Simulation summary

Compound & Symmetry & Case & Method & Remark & Result \\
\hline
gas-phase dissociative attachment (e + GaCl2(NSi2H6) → NSi2H6 + GaCl2⁻) & - & - & PBE0-D3(BJ)//ωB97X-D3(BJ) & not checked against measurements & thermodynamic threshold (T = 0 K) 0.78 eV \\
pair of neutral Ne and Cl atoms in vacuum & - & lowest electronic state found, relative to the separate atoms & scalar-relativistic r²SCAN & not checked against measurements & V(r = 0.9 Å) 56.87 eV; V(r = 1 Å) 36.80 eV; V(r = 1.1 Å) 24.90 eV; V(r = 1.2 Å) 17.48 eV; V(r = 1.3 Å) 12.49 eV; V(r = 1.4 Å) 8.878 eV \\
asymmetric CSL boundary of fcc Cu with an C interstitial, Σ75, 52.2°, (3 -4 0)/(2 -11 10) & - & site ranked 24 of 70 from the most stable by a learned potential, 1.04 solute atoms per nm² & LAK + Landauer transport & the same calculation in r2SCAN missed its lab check on pure metals' clean boundaries & ΔRA relative to the clean boundary 0.113 fΩ m²; resistance-area product 0.314 fΩ m²; mean reflection coefficient for electrons 26.8 %; Landauer–Büttiker conductance per unit area 0.8534 ×10¹⁵ S/m² \\
second transition state in the aqueous cleavage of the Si-N bond of Si(NHSiH3)2F-NHSiH3 (a cluster model of silicon nitride) by HF with H3O⁺ & - & 3 further explicit waters, etchant at 1 mol/L, its parts already together, associative path; at this point: H transfer & B3LYP-D4/C-PCM & - & silicon–nitrogen separation along the bond to the leaving group 1.708 Å; magnitude of the imaginary frequency ν‡ 945 cm-1 \\
ordered Sc0.125Al0.875N & Cm, no. 8 & Ba substituting for Sc, an ordered alloy & HSE & - & closest barium–nitrogen distance, charge state -1 2.36 Å; Ba off-site displacement, q = -1 0.20 Å \\
the aqueous equilibrium [W(OH)4(H2O)2] ⇌ [W(OH)5(H2O)]⁻ + H⁺ & - & - & r²SCAN-D4/SMD//B3LYP-D4 with 12 explicit outer waters & the same calculation in ωB97M-V/SMD missed its lab check; the method's mean absolute error on like measurements is 2.6 log units & pK_a at 25 °C 6.1 \\
the reaction C2H5* → CH3* + CH2* on Si/Ti-terminated Ti5Si3(0001) & - & - & rev-vdW-DF2 & this method missed its lab check; the program warned about an electronic state & activation energy from the adsorbed reactant 1.21 eV \\
pair of neutral Al and Hf atoms in vacuum & - & lowest electronic state found, relative to the separate atoms & scalar-relativistic ωB97M-V & not checked against measurements; lacks spin-orbit coupling, which matters here & V(r = 1.5 Å) 14.29 eV; V(r = 1.6 Å) 9.526 eV; V(r = 1.8 Å) 4.036 eV; V(r = 2 Å) 1.276 eV; V(r = 2.2 Å) -0.472 eV; V(r = 2.4 Å) -1.327 eV \\
p(2×2)-O/Ir(111) (0.25 ML, fcc hollow) & - & C atom (bonded to 3 C and Ru; one of 2 alike) of intact adsorbed Ru(EtCp)2, coverage 0.98 per nm² & RPBE ΔSCF on r²SCAN+rVV10 geometries & not checked against measurements; partly dissociated, with a bond stretched by over 18%; the hole is probably overscreened in this small cell & core-level C 1s binding-energy shift (relative to C bonded to 3 C and Ru in gaseous Ru(EtCp)2, after adding the adsorbate-free surface's work function) 0.61 eV \\
H2O* → OH* + H* on Mo(110) precovered with 10.7 O/nm² & - & 1.12 nm² cell & r²SCAN+rVV10//rev-vdW-DF2 & the same calculation in rev-vdW-DF2 missed its lab check on clean surfaces' barriers; the layer has a lower arrangement that the search missed; counts from the reactant's rearranged layer & ETS(covered) − ETS(clean), both relative to the gas phase 0.28 eV \\
a free-standing (001) film of 4 cation layers cut from tetragonal (P42/nmc) ZrO2 & - & indexed on a 3.6 × 3.6 × 5.2 Å cell, bare & r²SCAN+rVV10 & not checked against measurements & σ_surf along the 5.08 Å cell vector (tension-positive convention) 1.85 N/m; surface stress σs perpendicular to the 5.08 Å cell vector (negative if compressive) 1.85 N/m; magnitude of the surface shear stress along the 5.08 Å cell edge 5.83 N/m \\
wurtzite gallium(III) nitride & P63mc, no. 186 & Sc-vacancy pair (Sc_Ga–V_Ga), net spin 2 μB at charge -1 and 1 μB at charge -2 & HISS & this method missed its lab check & ε(1-/2-) − Ev 2.25 eV; Ec − ε(1-/2-) 1.81 eV \\
Ru(0001) surface with a 1/4 ML p(2×2) oxygen adlayer in hcp hollow sites & - & surface Ru atom (bonded to H and 9 Ru, and to Al of the adsorbate; 1.2 Å below the adsorbate-free surface's top heavy atom) beside intact adsorbed AlHMe2, coverage 0.99 per nm² & r²SCAN+rVV10 & partly dissociated, with a bond stretched by over 18%; at best metastable, as a reacted form is lower & Ru-H bond distance 1.67 Å; shortest Ru–Ru bond length 2.59 Å; maximum Ru–Ru bond length 2.73 Å; Ru(surface)-Al(adsorbate) bond distance 2.96 Å \\
diamond cubic Si & Fd-3m & Rh on Si's site, charge 0, spin 1/2, about C3v symmetry, nucleus: Si with 4 Si at 2.35 to 2.36 Å, 7.79 Å from the atom with the most spin, mean of 3 alike & r²SCAN on HSE06 geometries & sensitive to the k-mesh & local spin population from Voronoi analysis 0.016 electrons \\
slab model of the tetragonal HfO2 (110) surface (P42/nmc, free-standing, 6 cation layers) & - & indexed on a 3.6 × 3.6 × 5.2 Å cell, at +1.5% biaxial strain, bare, held to its symmetry & r²SCAN+rVV10 & this method missed its lab check; keeps its phase only while its symmetry is held & (d_1,2 − d_bulk)/d_bulk for cation planes numbered from the surface (mean over both sides of the slab) 2.2 %; (d_2,3 − d_bulk)/d_bulk for cation planes numbered from the surface (mean over both sides of the slab) 1.1 %; (d_3,4 − d_bulk)/d_bulk for cation planes numbered from the surface (mean over both sides of the slab) 0.6 % \\
amorphous SiO2 with 4.1 OH per nm² & - & reaction O-H* + Ti(NMe2)4 → O-Ti(NMe2)3* + HNMe2 (Ti(NMe2)4 = tetrakis(dimethylamido)titanium) at a full inhibitor layer of acetic acid (bound by AcOH + OH* → C2H3O2* + H2O; 3.4 per nm²), 1.45 nm² cell & HSE06-D3(BJ)//r²SCAN+rVV10 & not checked against measurements; one patch of a glass that a learned potential made; the slab has a lower form & E(adsorbed products) − E(separated reactants) -0.27 eV; net reaction energy with reactants and products at infinite separation -0.37 eV \\
Nb2O5 glass & - & one He atom, at one cell's bottleneck, in a ring of 7 Nb and 7 O atoms, centred 1.98 Å from the nearest atom of the undisturbed glass, closest contact He to O 2.12 Å & r²SCAN+rVV10 & not checked against measurements; a learned potential made the glass & activation energy for permeation, from the gas phase to the top of the easiest path through the glass 0.72 eV; energy barrier for diffusion along the easiest path through the glass (highest point minus lowest-energy site) 0.76 eV; permeation-barrier zero-point correction ΔE_ZPE 0.07 eV \\
(110) silicon with HfO2 over an interlayer of SiO2 & - & O atom (bonded to 1 H at 0.97 Å and 2 Hf at 2.08 to 2.10 Å; bonded to the added H; 1.6 Å into the amorphous HfO2 from the SiO2/HfO2 interface nearest the channel's lower face) at interstitial H (charge +1; 1.0 Å into the amorphous HfO2 from the SiO2/HfO2 interface nearest the channel's lower face) in a stack & HSE06 ΔSCF & atoms' shifts narrowly missed their lab check; one small model of the interface; includes this model's interface dipole & O 1s core-electron binding energy (CEBE) minus its mean inside the amorphous SiO2 on the channel's top face without the defect 0.54 eV \\
RhAl (rhodium aluminide) & Pm-3m, no. 221 & (111) surface plane, outer planes as cut: Rh/Al/Rh/Al at depths of 0.0/0.9/1.7/2.6 Å & RPBE//rev-vdW-DF2 & not checked against measurements & surface energy σ (at mid-range chemical potentials) 2.1 J/m² \\
pair of neutral Cl and Re atoms in vacuum & - & lowest electronic state found & scalar-relativistic r²SCAN & - & HOMO energy at 0.7 Å -5.11 eV; HOMO energy at 0.8 Å -5.45 eV; HOMO energy at 0.9 Å -4.90 eV; HOMO energy at 1 Å -4.69 eV; HOMO energy at 1.1 Å -4.73 eV; HOMO energy at 1.2 Å -4.47 eV \\
InGaZnO4 quenched into the amorphous state at 3 K ps⁻¹ & - & O atom (bonded to 2 In and 1 Zn; 3.74 Å from the defect) at an O vacancy holding two H (charge 0; as two H on metals; the missing O was bonded to 2 In and 1 Ga; nearest metals Ga at 1.9 Å, In at 2.0 Å, In at 2.5 Å, Zn at 3.1 Å and Ga at 3.4 Å) & HSE06 on r²SCAN geometries & such values missed their lab check; a learned potential made the glass & NQCC C_Q for ¹⁷O 4.89 MHz \\
3C-silicon carbide & - & Pt substituting for Si, charge +2, no free-carrier scattering, 1e20 defects/cm³ & HSE06 (partly with r²SCAN force constants) + T-matrix and Boltzmann transport & the same calculation in r2SCAN missed its lab check on dopants that give free carriers; from a small supercell, whose images affect the defect strongly & κ_lat at room temperature with the defects modeled as pure mass disorder 177 W/m·K \\
a-TiO2 slab with 4.1 surface OH per nm² & - & reaction O-H* + TiCl4 → O-TiCl3* + HCl at a full inhibitor layer of bis(dimethylamino)dimethylsilane (bound by SiMe2(NMe2)2 + H* → SiC4H12N* + C2H7N; 2.0 per nm²), less one molecule per cell,, 1.46 nm² cell & r²SCAN+rVV10 & one patch of a glass that a learned potential made & H–Cl distance between the reacting atoms in the transition state 1.98 Å; Ti–O distance between the reacting atoms in the transition state 2.91 Å; O–H distance between the reacting atoms in the transition state 1.00 Å; Ti–Cl distance between the reacting atoms in the transition state 2.41 Å \\
LaPd2Sb2 & P4/nmm, no. 129 & r2SCAN structure & LAK + Boltzmann transport with a constant mean free path & the same calculation in r2SCAN missed its lab check & apparent charge-carrier density from the modulus of the mean Hall constant at 295 K 2.24 ×10²² cm⁻³; Hall mobility at 295 K normalized to a 1 nm mean free path 1.31 cm2/V·s \\